DFT results

HSE06 run on Si4SnGe3 [P1] finished: computed band-gap energy = 0.98 eV
BEEF-vdW run on ordered CsSr0.5Ca0.5H3 [Fm-3m, no. 225] finished: computed band-gap energy = 3.34 eV
HSE06 run on MgCd2Sn2Te5 [I-4m2] finished: computed band-gap energy = 0.58 eV
HSE06 run on In3Ga4P4As3 [R3m] finished: computed band-gap energy = 0.77 eV